Computed values

4H-SiC(0001) with 1 ML of OH atop the surface Si atoms, band of the O-H stretch of hydrogen-bonded OH bonded to Si (11 modes per cell) at the reacting site before the step O-H* + HfCl4 → O-HfCl3* + HCl, slab model with a cell area of 1.0 nm² / DFT (PBEsol) (remark: not checked against measurements; an idealized termination; rough, from few k-points) / infrared intensity per cell, sum of the two in-plane polarizations 4900 km/mol
(10-10) LaCl₃, ligand transfer Cl* + Sn(acac)2 → acac* + SnCl(acac), which hands acac to a top La atom (originally bonded to 8 Cl), in-plane supercell area: 1.96 nm2 / rev-vdW-DF2//r²SCAN+rVV10 (remark: not checked against measurements) / pre-reaction adsorption energy, negative for a bound state -1.12 eV / energy change of reaction, separated reactants to products after desorption -0.71 eV / reaction energy to the adsorbed products, referenced to the separated reactants, excluding desorption -1.50 eV / E_des of the gaseous product 0.80 eV
gallium zinc oxide (amorphous, 1 Ga per 1 Zn), Ga atom (bonded to 4 O; 3.72 Å from the defect) at interstitial H (charge +1; as a hydroxyl; nearest metals Ga at 2.4 Å, Zn at 2.6 Å, Zn at 2.6 Å, Ga at 2.6 Å and Zn at 2.7 Å) / LAK on r²SCAN geometries (remark: such values missed their lab check; a learned potential made the glass) / NQCC C_Q for Ga-71 -16.8 MHz
first transition state in the aqueous oxidation of the Si-H bond of Si(GeH3)3-H (a cluster model of SiGe) by ClO⁻, 3 further explicit waters, etchant at 1 mol/L, multistep oxidation; at this point: Si-O forms / B3LYP-D4/C-PCM / Si-H bond distance (bond to the leaving group) 1.485 Å / absolute value of the imaginary frequency 83 1/cm / Si···O distance for the bond being formed 2.228 Å / entering group–reaction centre–leaving group angle 81 degrees
indium gallium oxide (amorphous, 3 In per 1 Ga), In atom (bonded to 6 O; 3.79 Å from the defect) at an O vacancy (charge 0; the missing O was bonded to 2 In and 2 Ga; nearest metals Ga at 1.7 Å, In at 2.3 Å, Ga at 2.4 Å, In at 2.5 Å and Ga at 3.5 Å) / DFT (r2SCAN) (remark: not checked against measurements; a learned potential made the glass; the structure isn't a minimum in HSE06; it may ionize in a larger cell; with the core hole its sign may differ) / In 1s XPS binding energy shift (initial-state approximation) referenced to the mean of all In sites in the defect-free film -0.34 eV / In 1s BE shift (initial state only, same atom, defective minus pristine) 0.05 eV
low-cristobalite SiO₂(101) (single-silanol coverage: 4.9 nm⁻²), band of the C-C stretch of CH bonded to two C and Hf (mixed with the bend of CH bonded to two C and Hf; the higher in wavenumber of 2 such; 4 modes per cell) at the reacting site before the step O-Hf(C5H5)2Cl* + H2O → O-Hf(C5H5)2(OH)* + HCl (earlier: HfCp2Cl2 binds at O-H and loses Cl as HCl), slab model with a cell area of 1.6 nm² / r²SCAN+rVV10 (remark: such values missed their lab check in r2SCAN+rVV10) / min. harmonic freq. in the band 1391 1/cm / ν̃_harm of the band's highest-wavenumber component 1401 1/cm
ordered AlSb₀.₁₂₅As₀.₈₇₅ [F-43m, cubic], interstitial Mg atom, ordered alloy, under the most favorable growth conditions for the defect, Δμ_Mg = -0.5 eV relative to the elemental phase / r²SCAN with HSE06 band edges (remark: a lower state may be missing; the guest may have taken a host atom's site; not checked against measurements) / defect formation energy of the 0 charge state for EF at the valence band edge 2.68 eV
SiH(CH₃)₃ on CH₃-precovered Ru(0001) (5.9 CH₃/nm²), periodic surface cell of 1.02 square nanometres / r²SCAN+rVV10//rev-vdW-DF2 (remark: the same calculation in rev-vdW-DF2 missed its lab check on clean surfaces; an adsorbed state may be short-lived) / chemisorption or physisorption energy (negative if bound) -0.53 eV